Si(100)-(2×1) with 0.5 ML OH and 0.5 ML H (one of each on every dimer, OH all on one side of the row), band of the Si-O stretch of OH bonded to Si (one mode per cell) at the reacting site after the step O-H* + Hf(NEtMe)4 → O-Hf(NEtMe)3* + HNEtMe, computational cell 1.2 nm² in area
functional: rev-vdW-DF2
remark: the product may have lower forms
mean bond length ⟨r⟩ of the stretching bonds: 1.668 Å

α-cristobalite SiO2(101) with 4.9 NH2 per nm², band of the antisymmetric Hf-Cl stretch of Cl bonded to Hf (one mode per cell) at the reacting site after the step N-H* + HfCl4 → N-HfCl3* + HCl, 1.6 nm² cell
functional: DFT-PBEsol
remark: one of several forms of this termination; the product may have lower forms
mean bond length ⟨r⟩ of the stretching bonds: 2.405 Å